Simulation summary

orthorhombic MgSiN2 (Pna21), +1.6% biaxial strain in the (001) plane by PBEsol+D3 → m_e* 0.33 m_0
trigonal dilithium hexafluorozirconate (P-31m) by WC (remark: doubtful) → m_e* 4.83 m_0
rhombohedral AlInSb2 (R3m), +1.5% biaxial strain in the (0001) plane by SCAN → m_e* 0.03 m_0
hexagonal cadmium(II) telluride, -3% biaxial strain in the (0001) plane by r2SCAN → m_e* 0.09 m_0 [expt.: unstrained CdTe (F-43m): electron mass 0.11 m_e (density-of-states)]
LaScSi2O7 (C2), at 12 GPa by PBEsol (remark: doubtful) → m_e* 2.20 m_0
monoclinic zirconium(IV) chloride (P2/c) by r2SCAN (remark: doubtful) → m_e* 3.22 m_0
tetragonal AgIn2KS4 (I-4) by PBE → m_e* 0.18 m_0
tetragonal GeO4Ti (P-421m) by AM05 → m_e* 1.30 m_0
InBP2 (P-4m2) by rSCAN → m_e* 0.30 m_0
trigonal Al2As3In (P3m1) by PBE+D3 → m_e* 0.07 m_0
rhombohedral MnO6PbTi2 (R3) by r2SCAN (remark: doubtful) → m_e* 2.03 m_0
CsYCdSe3 (Cmcm) by r2SCAN (remark: doubtful) → m_e* 0.62 m_0
GeSi4C5 (I-4m2), on the lattice of SnSi4C5 by GFN1-xTB (tight binding) → m_e* 0.43 m_0
tetragonal ZrOS (P4/nmm), -2.4% biaxial strain in the (110) plane by PBEsol → m_e* 0.39 m_0
BaSr2Sn3O9 (P4/mmm) by r²SCAN+rVV10 → m_e* 0.22 m_0
tetragonal BiCa2O6Ta (I4/m), at 2 GPa by optB88-vdW → m_e* 0.61 m_0
monoclinic AlGaO3 (Cm), +2% uniaxial strain along [010], other dimensions held by PBE → m_e* 0.30 m_0
HfTi3O8 (C2/m) by PBEsol (remark: doubtful) → m_e* 0.91 m_0
monoclinic GeN4Si2 (Pm), -3% uniaxial strain along [100] by PBEsol → m_e* 0.43 m_0
tetragonal O5TiW (I4mm), on the lattice of HfWO5 by PBE (remark: doubtful) → m_e* 0.39 m_0
tetragonal O8SnTiZr2 (I-42m) by r2SCAN → m_e* 1.39 m_0
tetragonal N8Si5Zr (I-4), -0.75% biaxial strain in the (001) plane by GFN1-xTB (tight binding) → m_e* 3.99 m_0
trigonal AlGa2InSe4 (P3m1) by PBE+D4 (remark: doubtful) → m_e* 0.12 m_0
rhombohedral AlGaIn2O6 (R3), -3% biaxial strain in the (0001) plane by PBE → m_e* 0.24 m_0